HSEsol predicts that tetragonal Nb9AsO25 [P4/n] (-1.5% [110] uniaxial strain) has a computed band gap of 3.71 eV.